DFT results

Within r²SCAN with semicore states, an O atom (bonded to 2 In and 2 Zn at 1.93 to 2.16 Å) in low-density amorphous InGaZnO4 (5.24 g/cm³) (defect-free, melt-quenched sample 2) (remark: such values missed their lab check; a learned potential made the glass) is found to have a quadrupole coupling C_Q of ¹⁷O of 2.24 MHz.